Task: estimate the PBEsol on HSE06 geometries result for F substituting for O adjacent to F substituting for O in cubic yttrium sesquioxide (space group Ia$\bar{3}$) (charge +1, spin 1/2, about C1 symmetry, nucleus: O with 4 Y at 2.21 to 2.30 Å, 4.66 Å from the atom with the most spin) (remark: this charge is never the stable one; the sign means little, as η is near 1).
Answer: eQV_zz/h at the ¹⁷O nucleus 1.01 MHz

Q: What does ωB97X-D3(BJ) give for the transition state of the gas-phase protolysis SiH(N(CH3)2)3 + N2H4 → Si(N(CH3)2)3(NHNH2) + H2 (S = 0 pathway)?
A: The forming-bond distance r(H–H) is 1.15 Å and the MBO of the forming H–H bond is 0.41.

Q: What does ωB97M-V/SMD//B3LYP-D4 give for H$_2$F$_3$⁻-induced rupture of the Si–O linkage of Si(OH)$_2$F-OH in aqueous medium (microsolvated by 3 extra waters, 1 mol/L etchant, associative route) (remark: this method missed its lab check)?
A: The G$_{rel}$ of the product complex (25 °C, reference: infinitely separated reactants) is -20.5 kJ mol⁻¹.

Q: What does HSE06-D3(BJ)//r2SCAN+rVV10 with a ωB97M-V cluster correction give for the etch step (*N)2SiF2 + HCl(g) + NH3(g) → (*N)SiClF2 + *NH + NH3(g) (HCl breaking the Si-N back bond, with NH3 as the proton's relay; once the site has reacted with 1 HF; the site also has a dative bond to *NH2) on β-Si$_3$N$_4$(0001) slab capped with 6.0 NH$_2$/nm² and 6.0 NH/nm² (periodic slab with a lateral area of 1.50 nm²) (remark: not checked against measurements; a better way to the gas may need less; other bonds change too)?
A: The E$_{des}$ of the gaseous product is -0.01 eV.

Q: What does r2SCAN+rVV10 with HSE06 band edges give for a Co interstitial defect in tetragonal AlGaSb$_2$ (space group P$\bar{4}$m2) (atomically ordered alloy, growth limit most favourable to defect formation, cobalt chemical potential of -0.6 eV measured from the element) (remark: a lower state may be missing; the defect may not keep this charge in a larger cell; not checked against measurements)?
A: The E$_{form}$ at the VBM (q = +2) is 2.40 eV.

Q: What does DD-r2SCAN give for Sb on Ge's site next to a vacancy of Ge in rutile GeO2 (space group P42/mnm) (in its lowest form at each charge) (remark: not checked against measurements)?
A: The V$_{rel}$ (q = -2, E$_F$ = VBM) is 11.8 Å3 and the defect relaxation volume in charge state -2 at E$_F$ = E$_{CBM}$ is -4.9 Å3.

Task: estimate the r2SCAN with a full core hole result for an O atom (of a hydroxyl; neighbours Zn at 2.03 Å (which has 3 O), In at 2.23 Å (6 O); H at 0.985 Å; 0.98 Å from the defect) at interstitial H (charge +1; as a hydroxyl; nearest metals Zn at 2.4 Å, In at 2.6 Å, Zn at 2.8 Å, Ga at 3.2 Å and Ga at 3.4 Å) in amorphous In-Ga-Zn oxide (In:Ga:Zn = 3:2:1) (1 eV broadening, energy scale calibrated to ZnO's measured peak) (remark: such values missed their lab check; a learned potential made the glass).
Answer: O K-edge absorption onset at a cross section of 0.25 Mb 532.93 eV, center of gravity of the O K-edge absorption from 528 to 548 eV 539.08 eV, position of the 1st of 4 absorption peaks at the O K edge 534.6 eV, energy position of oxygen K-edge XANES peak 2 of 4 536.3 eV, O K-edge XAS peak energy E$_{peak}$ (3rd of 4) 538.6 eV and oxygen K-edge absorption peak energy (4th of 4 peaks) 545.2 eV

Q: What does r2SCAN meta-GGA give for polar orthorhombic (Pca21) ZrO2 with Sr on 6.25% of the cation sites and Ta on 12.5% of the cation sites (stress-free, one quasi-random Zr26Ta4Sr2O64 cell, single domain, axis 1 the long one and 3 along the polarization as counted from fluorite) (remark: not checked against measurements)?
A: The second-order elastic constant C44 is 75 GPa, the second-order elastic constant C55 is 61 GPa and the second-order elastic constant C66 is 98 GPa.